Calculated properties

Calculations on Tl2CdGeTe4 (I-42m, no. 121) with r²SCAN+rVV10 yield a Ge quadrupolar coupling constant CQ (absolute value) of 1.88 MHz, a frequency of the uppermost Ge NQR line of 0.314 MHz, an electric field gradient Vzz at Te of 44.2 ×10²¹ V/m² and a η of the EFG at Te of 0.41.

Calculations on Hf2V3Pt (R-3m) with r2SCAN yield a V quadrupolar coupling constant CQ (absolute value) of 2.51 MHz and a frequency of the uppermost V NQR line of 0.528 MHz.

Calculations on stannite CuZn2InS4 with r2SCAN yield a Zn quadrupolar coupling constant CQ (absolute value) of 1.52 MHz, a frequency of the uppermost Zn NQR line of 0.456 MHz, an electric field gradient Vzz at In of -1.25 ×10²¹ V/m², a η of the EFG at In of 0.00, an In quadrupolar coupling constant CQ (absolute value) of 23.4 MHz and a frequency of the uppermost In NQR line of 3.90 MHz.

Calculations on ordered Ba0.5Ca0.5LaIn2 (R-3m, no. 166) with r2SCAN yield a Ca quadrupolar coupling constant CQ (absolute value) of 0.111 MHz, a frequency of the uppermost Ca NQR line of 0.024 MHz, an electric field gradient Vzz at La of 1.59 ×10²¹ V/m², a η of the EFG at La of 0.00, a La quadrupolar coupling constant CQ (absolute value) of 7.91 MHz and a frequency of the uppermost La NQR line of 1.70 MHz.

Calculations on La2Zn4In3Ga (P-4m2) with r2SCAN yield a Ga quadrupolar coupling constant CQ (absolute value) of 27.1 MHz and a frequency of the uppermost Ga NQR line of 13.6 MHz.

With r²SCAN+U+rVV10, we obtain for CsMnRhCl6 (P312) a Cl quadrupolar coupling constant CQ (absolute value) of 33.4 MHz and a frequency of the uppermost Cl NQR line of 17.6 MHz.

Calculations on SrNi4Ge6 (I-42m, no. 121) with r2SCAN yield a Ni quadrupolar coupling constant CQ (absolute value) of 5.97 MHz and a frequency of the uppermost Ni NQR line of 3.21 MHz.

With r2SCAN, we obtain for Ta2VB4 (Immm, no. 71) a V quadrupolar coupling constant CQ (absolute value) of 3.78 MHz and a frequency of the uppermost V NQR line of 0.777 MHz.

Calculations on CsBaAs3 (C2/m, no. 12) with r²SCAN+rVV10 yield a Ba quadrupolar coupling constant CQ (absolute value) of 35.1 MHz and a frequency of the uppermost Ba NQR line of 17.8 MHz.

With r²SCAN+U+rVV10, we obtain for CsLiMoBr6 (C2, no. 5) a Li quadrupolar coupling constant CQ (absolute value) of 0.025 MHz, a frequency of the uppermost Li NQR line of 0.013 MHz, an electric field gradient Vzz at Mo of -13.5 ×10²¹ V/m², a η of the EFG at Mo of 0.09, a Mo quadrupolar coupling constant CQ (absolute value) of 7.17 MHz and a frequency of the uppermost Mo NQR line of 2.15 MHz.

With r2SCAN, we obtain for BaTa(BF4)F6 (P2/c) a Ta quadrupolar coupling constant CQ (absolute value) of 636 MHz and a frequency of the uppermost Ta NQR line of 136 MHz.

Calculations on Zn2Ga2Al3 (C2/m, no. 12) with r2SCAN yield a Ga quadrupolar coupling constant CQ (absolute value) of 12.4 MHz and a frequency of the uppermost Ga NQR line of 6.22 MHz.